Calculated properties

1. acac loss from adsorbed Ru(acac)2(CO)2, giving Ru(acac)(CO)2* and acac*, over Ru(10-15) at a precoverage of 5.9 Si atoms per nm², 1.69 nm² cell, acac: acetylacetonate: optB88-vdW//rev-vdW-DF2 (remark: the same calculation in rev-vdW-DF2 missed its lab check on clean surfaces' barriers; the clean surface was searched harder than the layer; DFT didn't follow the whole path; the clean surface's value is doubtful; it binds differently on the clean surface) transition-state destabilization relative to the clean surface, both energies referenced to the gas (positive = less stable) 2.11 eV
2. HCHO* → CH2* + O* on Mo(110) already carrying 1.7 × 10¹⁴ C6H6/cm², cell cross-section 1.75 nm^2: optB88-vdW//rev-vdW-DF2 (remark: the same calculation in rev-vdW-DF2 missed its lab check on clean surfaces' barriers; the clean surface's cell may differ in width) transition-state destabilization relative to the clean surface, both energies referenced to the gas (positive = less stable) 0.03 eV